Computed values

Compound & Case & Theory & Remark & Activation energy from the adsorbed reactant [eV] \\
\hline
reaction Ru(C2H5)Cp(CO)2* → Ru(cyclo[CCHCHCHCH])(C2H5)(CO)2* + H* on Ru(10-15) precovered with 4.1 C2H5 per nm² & cell cross-section 1.69 nm^2 & optB88-vdW//rev-vdW-DF2 & the same calculation in rev-vdW-DF2 missed its lab check on clean surfaces' barriers; the barrier may be far too high, as the path may not begin at the reactant's lowest pose & 0.74 \\